Relaxed structures from a DFT study of these cases:
- the reaction Hf(HCOO)3* + F* + HCOOH(g) → Hf(HCOO)4* + HF(g) at a top Hf atom (originally bonded to 6 F) on amorphous HfOF2
- the reaction Hf(HCOO)4* → Hf vacancy + Hf(HCOO)4(g) at a top Hf atom (originally bonded to 6 F) on amorphous HfOF2
- the reaction Hf* + 4 F* → Hf vacancy + HfF4(g) at a top Hf atom (originally bonded to 6 F) on amorphous HfOF2
- the reaction Hf* + 4 F* + 4 HCOOH(g) → Hf vacancy + Hf(HCOO)4(g) + 4 HF(g) at a top Hf atom (originally bonded to 6 F) on amorphous HfOF2
- a top Hf atom (originally bonded to 6 F) carrying 3 HCOO (the surface has 3 F fewer) on amorphous HfOF2
- a top Hf atom (originally bonded to 6 F) carrying 4 HCOO (the surface has 4 F fewer) on amorphous HfOF2

They can include metastable forms and reference structures, such as a clean host or a free molecule. Learned potentials proposed many of the starting structures, and made any amorphous part.

A slab (C4F48H4Hf26O34), relaxed in r2SCAN+rVV10 with the first 36 atoms held:
116
Lattice="11.8 0 0 0 11.8 0 0 0 32.5" pbc="T T F"
F 8.302 3.018 6
F 3.425 2.494 6.614
F 1.346 1.052 7.099
F 0.21 4.776 7.08
F 6.943 0.965 7.198
F 10.165 1.207 7.404
F 5.303 10.45 7.397
O 11.278 10.572 7.471
O 2.032 9.123 7.688
Hf 8.49 2.426 7.787
F 11.496 7.227 7.981
Hf 2.991 1.745 8.289
F 5.58 5.36 8.307
F 3.144 11.524 8.331
F 10.253 3.521 8.374
Hf 11.736 0.439 8.486
Hf 0.27 9.194 8.462
Hf 3.799 9.376 8.499
O 4.122 7.472 8.623
O 7.626 3.801 8.783
Hf 11.379 5.32 8.775
F 4.939 1.356 8.904
F 7.758 10.149 8.856
Hf 6.371 11.631 8.862
F 3.465 3.66 9.016
F 1.748 5.72 8.99
F 9.46 5.774 9.131
O 8.056 1.02 9.328
O 1.35 1.747 9.431
Hf 3.831 5.732 9.371
F 10.28 8.85 9.618
Hf 7.201 5.455 9.745
O 7.505 7.398 9.68
O 0.691 10.729 9.743
O 5.174 10.18 9.813
O 10.751 1.074 10.111
F 0.06 4.155 10.31
F 2.789 9.279 10.303
Hf 8.429 8.892 10.466
F 11.413 6.566 10.562
O 5.395 5.432 10.713
F 6.309 0.161 10.901
F 9.167 10.888 10.988
Hf 8.947 1.1 11.123
Hf 0.35 2.305 11.177
F 3.15 6.32 11.19
F 3.437 11.608 11.193
F 7.294 2.515 11.418
F 9.909 2.837 11.516
O 2.151 3.117 11.599
F 7.997 5.134 11.573
F 4.873 8.124 11.673
Hf 1.576 10.453 11.697
O 0.522 8.771 11.769
O 7.052 9.555 11.777
Hf 5.059 10.347 11.87
O 0.934 0.598 12.055
F 4.712 2.534 12.054
O 9.231 8.17 12.187
Hf 11.177 7.354 12.441
Hf 4.902 6.208 12.534
F 7.835 0.703 12.853
O 3.259 9.902 12.905
F 10.257 0.557 12.971
F 5.332 0.293 13.131
F 6.123 4.378 13.149
O 10.075 5.542 13.056
Hf 6.39 2.15 13.236
O 0.023 2.789 13.219
Hf 3.046 3.033 13.238
O 6.732 6.825 13.176
O 0.749 5.998 13.297
O 3.555 4.933 13.409
Hf 7.497 8.681 13.546
O 0.695 10.615 13.669
F 8.121 3.231 13.75
Hf 8.12 5.36 13.794
O 5.653 9.519 13.826
Hf 0.19 0.791 13.987
O 4.018 7.206 14.089
Hf 11.382 4.535 14.174
F 2.183 1.425 14.264
F 11.251 8.259 14.327
F 8.36 10.321 14.425
F 4.736 2.528 14.463
F 8.688 7.258 14.607
Hf 3.845 9.083 14.632
F 1.741 3.934 14.701
Hf 2.329 6.13 14.7
O 1.949 8.128 15.038
O 6.932 1.349 15.125
F 9.68 4.601 15.279
O 10.786 2.031 15.407
F 7.161 5.183 15.446
Hf 0.678 9.637 15.389
F 10.48 10.298 15.552
F 0.369 5.626 15.742
F 2.663 10.359 15.791
C 6.269 0.609 15.893
F 0.586 11.752 15.885
H 5.2 0.81 16.04
O 7.173 8.907 16.096
C 9.85 1.785 16.213
O 9.384 0.645 16.449
F 3.033 5.679 16.413
O 4.971 8.729 16.448
Hf 8.699 10.476 16.533
O 6.762 11.442 16.52
H 9.414 2.641 16.74
C 6.146 8.813 16.847
O 0.011 8.752 17.196
O 9.572 8.649 17.309
C 10.719 8.201 17.527
H 6.321 8.815 17.931
H 10.789 7.245 18.058
F 8.5 10.71 18.411

A slab (C4F48H4Hf26O34), relaxed in r2SCAN+rVV10 with the first 36 atoms held:
116
Lattice="11.8 0 0 0 11.8 0 0 0 32.5" pbc="T T F"
F 8.302 3.018 6
F 3.425 2.494 6.614
F 1.346 1.052 7.099
F 0.21 4.776 7.08
F 6.943 0.965 7.198
F 10.165 1.207 7.404
F 5.303 10.45 7.397
O 11.278 10.572 7.471
O 2.032 9.123 7.688
Hf 8.49 2.426 7.787
F 11.496 7.227 7.981
Hf 2.991 1.745 8.289
F 5.58 5.36 8.307
F 3.144 11.524 8.331
F 10.253 3.521 8.374
Hf 11.736 0.439 8.486
Hf 0.27 9.194 8.462
Hf 3.799 9.376 8.499
O 4.122 7.472 8.623
O 7.626 3.801 8.783
Hf 11.379 5.32 8.775
F 4.939 1.356 8.904
F 7.758 10.149 8.856
Hf 6.371 11.631 8.862
F 3.465 3.66 9.016
F 1.748 5.72 8.99
F 9.46 5.774 9.131
O 8.056 1.02 9.328
O 1.35 1.747 9.431
Hf 3.831 5.732 9.371
F 10.28 8.85 9.618
Hf 7.201 5.455 9.745
O 7.505 7.398 9.68
O 0.691 10.729 9.743
O 5.174 10.18 9.813
O 10.751 1.074 10.111
F 0.07 4.155 10.304
F 2.788 9.284 10.306
Hf 8.432 8.892 10.469
F 11.424 6.564 10.553
O 5.395 5.441 10.715
F 6.312 0.159 10.904
F 9.153 10.896 10.991
Hf 8.94 1.114 11.12
Hf 0.345 2.306 11.172
F 3.148 6.323 11.19
F 3.437 11.604 11.203
F 7.271 2.53 11.409
F 9.886 2.864 11.475
O 2.153 3.109 11.592
F 7.993 5.152 11.58
F 4.863 8.135 11.674
Hf 1.569 10.451 11.704
O 0.525 8.764 11.785
O 7.049 9.554 11.775
Hf 5.055 10.345 11.873
O 0.934 0.599 12.071
F 4.699 2.543 12.055
O 9.239 8.173 12.193
Hf 11.186 7.322 12.437
Hf 4.897 6.216 12.537
F 10.257 0.605 12.903
F 7.833 0.747 12.866
O 3.251 9.901 12.921
F 5.342 0.3 13.137
O 10.075 5.542 13.075
Hf 6.373 2.173 13.228
O 0.008 2.805 13.183
Hf 3.022 3.035 13.244
F 6.113 4.393 13.153
O 6.727 6.85 13.18
O 0.754 5.968 13.301
O 3.55 4.934 13.409
Hf 7.504 8.706 13.548
F 8.115 3.255 13.746
O 0.677 10.616 13.681
Hf 8.115 5.384 13.801
O 5.65 9.519 13.83
Hf 0.155 0.802 13.985
O 4 7.217 14.086
Hf 11.371 4.516 14.213
F 2.139 1.43 14.287
F 11.313 8.168 14.33
F 8.288 10.432 14.371
F 4.708 2.523 14.459
F 8.678 7.294 14.625
Hf 3.843 9.093 14.646
F 1.73 3.926 14.706
Hf 2.324 6.121 14.709
O 1.962 8.117 15.114
O 6.911 1.424 15.151
F 9.638 4.646 15.29
F 7.132 5.218 15.443
Hf 0.654 9.609 15.381
F 10.404 10.071 15.433
O 11.029 2.327 15.471
O 9.662 0.641 15.622
F 0.38 5.629 15.755
F 2.633 10.386 15.768
F 0.464 11.708 15.891
C 6.288 0.702 15.959
C 9.984 1.81 15.958
H 5.215 0.863 16.123
O 7.232 9.026 16.125
F 3.062 5.632 16.399
Hf 8.761 10.65 16.438
O 5.026 8.806 16.452
H 9.364 2.391 16.647
O 6.843 11.583 16.619
C 6.197 8.912 16.86
O 11.77 8.95 17.305
O 9.545 9.055 17.632
C 10.694 8.592 17.854
H 6.354 8.914 17.947
F 9.093 11.591 18.064
H 10.761 7.797 18.605

A slab (C4F48H4Hf26O34), relaxed in r2SCAN+rVV10 with the first 36 atoms held:
116
Lattice="11.8 0 0 0 11.8 0 0 0 32.5" pbc="T T F"
F 8.302 3.018 6
F 3.425 2.494 6.614
F 1.346 1.052 7.099
F 0.21 4.776 7.08
F 6.943 0.965 7.198
F 10.165 1.207 7.404
F 5.303 10.45 7.397
O 11.278 10.572 7.471
O 2.032 9.123 7.688
Hf 8.49 2.426 7.787
F 11.496 7.227 7.981
Hf 2.991 1.745 8.289
F 5.58 5.36 8.307
F 3.144 11.524 8.331
F 10.253 3.521 8.374
Hf 11.736 0.439 8.486
Hf 0.27 9.194 8.462
Hf 3.799 9.376 8.499
O 4.122 7.472 8.623
O 7.626 3.801 8.783
Hf 11.379 5.32 8.775
F 4.939 1.356 8.904
F 7.758 10.149 8.856
Hf 6.371 11.631 8.862
F 3.465 3.66 9.016
F 1.748 5.72 8.99
F 9.46 5.774 9.131
O 8.056 1.02 9.328
O 1.35 1.747 9.431
Hf 3.831 5.732 9.371
F 10.28 8.85 9.618
Hf 7.201 5.455 9.745
O 7.505 7.398 9.68
O 0.691 10.729 9.743
O 5.174 10.18 9.813
O 10.751 1.074 10.111
F 0.069 4.157 10.306
F 2.787 9.282 10.305
Hf 8.432 8.892 10.466
F 11.421 6.563 10.554
O 5.395 5.442 10.715
F 6.308 0.161 10.904
F 9.156 10.896 10.997
Hf 8.941 1.114 11.122
Hf 0.35 2.308 11.17
F 3.147 6.324 11.189
F 3.436 11.602 11.201
F 7.277 2.528 11.411
F 9.895 2.859 11.486
O 2.162 3.109 11.58
F 7.994 5.149 11.578
F 4.861 8.135 11.674
Hf 1.568 10.448 11.704
O 0.524 8.761 11.784
O 7.047 9.556 11.771
Hf 5.052 10.347 11.873
O 0.935 0.598 12.066
F 4.699 2.541 12.054
O 9.236 8.171 12.191
Hf 11.183 7.321 12.438
Hf 4.893 6.217 12.537
F 10.254 0.612 12.928
F 7.831 0.739 12.863
O 3.25 9.902 12.92
F 5.338 0.297 13.137
O 10.071 5.541 13.077
Hf 6.371 2.169 13.229
O 0.033 2.811 13.181
Hf 3.018 3.038 13.24
F 6.113 4.39 13.15
O 6.724 6.846 13.177
O 0.749 5.967 13.304
O 3.546 4.936 13.408
Hf 7.501 8.703 13.54
F 8.114 3.251 13.746
O 0.673 10.616 13.677
Hf 8.109 5.38 13.803
O 5.648 9.513 13.832
Hf 0.169 0.805 13.982
O 4.001 7.216 14.091
Hf 11.366 4.515 14.214
F 2.152 1.425 14.285
F 11.299 8.175 14.329
F 8.278 10.409 14.394
F 4.705 2.528 14.456
F 8.665 7.295 14.63
Hf 3.838 9.093 14.647
F 1.736 3.928 14.715
Hf 2.322 6.121 14.711
O 6.905 1.419 15.145
O 1.954 8.119 15.103
F 9.633 4.649 15.292
O 10.987 2.308 15.436
F 7.124 5.206 15.442
Hf 0.647 9.611 15.38
F 10.401 10.083 15.454
O 9.609 0.638 15.7
F 0.372 5.626 15.756
F 2.623 10.386 15.765
F 0.459 11.717 15.885
C 6.284 0.709 15.968
C 9.942 1.82 15.959
H 5.215 0.887 16.143
O 7.21 9.03 16.179
F 3.054 5.647 16.407
O 4.999 8.821 16.466
Hf 8.745 10.626 16.469
H 9.333 2.449 16.615
O 6.834 11.59 16.63
C 6.163 8.921 16.896
O 11.782 8.936 17.301
O 9.555 9.006 17.624
C 10.708 8.557 17.844
H 6.299 8.919 17.986
F 9.045 11.509 18.132
H 10.787 7.753 18.585

A slab (C4F48H4Hf26O34), relaxed in r2SCAN+rVV10 with the first 36 atoms held:
116
Lattice="11.8 0 0 0 11.8 0 0 0 32.5" pbc="T T F"
F 8.302 3.018 6
F 3.425 2.494 6.614
F 1.346 1.052 7.099
F 0.21 4.776 7.08
F 6.943 0.965 7.198
F 10.165 1.207 7.404
F 5.303 10.45 7.397
O 11.278 10.572 7.471
O 2.032 9.123 7.688
Hf 8.49 2.426 7.787
F 11.496 7.227 7.981
Hf 2.991 1.745 8.289
F 5.58 5.36 8.307
F 3.144 11.524 8.331
F 10.253 3.521 8.374
Hf 11.736 0.439 8.486
Hf 0.27 9.194 8.462
Hf 3.799 9.376 8.499
O 4.122 7.472 8.623
O 7.626 3.801 8.783
Hf 11.379 5.32 8.775
F 4.939 1.356 8.904
F 7.758 10.149 8.856
Hf 6.371 11.631 8.862
F 3.465 3.66 9.016
F 1.748 5.72 8.99
F 9.46 5.774 9.131
O 8.056 1.02 9.328
O 1.35 1.747 9.431
Hf 3.831 5.732 9.371
F 10.28 8.85 9.618
Hf 7.201 5.455 9.745
O 7.505 7.398 9.68
O 0.691 10.729 9.743
O 5.174 10.18 9.813
O 10.751 1.074 10.111
F 0.097 4.161 10.303
F 2.78 9.283 10.313
Hf 8.431 8.898 10.432
F 11.404 6.567 10.567
O 5.389 5.458 10.72
F 6.325 0.148 10.889
F 9.176 10.887 10.983
Hf 8.94 1.104 11.117
Hf 0.354 2.312 11.178
F 3.118 6.29 11.192
F 3.425 11.582 11.195
F 7.267 2.483 11.473
F 9.869 2.863 11.457
F 8.004 5.092 11.562
F 4.821 8.129 11.61
O 2.166 3.085 11.667
O 7.044 9.557 11.72
Hf 1.564 10.461 11.722
O 0.522 8.765 11.823
Hf 5.036 10.301 11.868
O 0.932 0.609 12.08
F 4.715 2.483 12.117
O 9.223 8.167 12.167
Hf 11.163 7.329 12.44
Hf 4.857 6.249 12.549
F 10.242 0.609 12.903
F 7.854 0.66 12.867
O 3.231 9.947 12.972
F 5.369 0.221 13.097
O 10.04 5.562 13.103
O 6.729 6.79 13.108
O 11.764 2.831 13.173
F 6.135 4.326 13.164
Hf 6.391 2.065 13.284
Hf 3.068 3.029 13.302
O 0.718 6.03 13.336
O 3.572 4.936 13.451
Hf 7.507 8.646 13.452
O 0.595 10.637 13.678
F 8.094 3.165 13.847
Hf 8.068 5.322 13.805
O 5.651 9.341 13.77
Hf 0.121 0.841 13.985
O 3.946 7.291 14.055
Hf 11.351 4.534 14.233
F 2.101 1.45 14.339
F 11.094 8.312 14.346
F 4.765 2.443 14.526
F 8.077 10.33 14.502
F 1.712 3.953 14.683
Hf 2.331 6.166 14.712
F 8.554 7.284 14.666
Hf 3.851 9.219 14.737
F 6.908 1.135 15.116
O 1.917 8.154 15.126
F 9.608 4.639 15.297
Hf 0.578 9.585 15.346
O 10.975 2.312 15.449
F 7.086 5.2 15.448
O 9.394 0.801 15.617
O 4.889 11.033 15.563
F 0.359 5.634 15.768
F 0.148 11.649 15.849
C 9.876 1.905 15.948
F 2.414 10.397 15.863
Hf 7.683 11.388 16.3
F 3.045 5.662 16.401
O 4.918 8.495 16.511
O 9.536 10.135 16.468
C 4.815 11.68 16.636
H 9.364 2.556 16.662
O 6.908 9.483 16.825
H 3.841 0.18 17.04
C 6 8.648 17.113
O 11.414 9.263 17.195
O 5.851 0.193 17.282
C 10.24 9.705 17.398
F 8.335 0.156 17.993
H 6.197 7.988 17.966
H 9.866 9.696 18.428
